Simulation summary

r²SCAN run on RhIrZn2 (space group No. 8) finished: plasma frequency = 4.96 eV, rms Fermi velocity = 6.56 ×10⁵ m/s, resistivity times mean free path = 14.2 ×10⁻¹⁶ Ω m², lowest plasma frequency = 3.35 eV, highest plasma frequency = 5.67 eV, resistivity times mean free path along best axis = 11.2 ×10⁻¹⁶ Ω m²
r2SCAN+rVV10 run on NbI5 (space group P21/c) finished: nearest neighbours (Nb–I) = 2.64 Å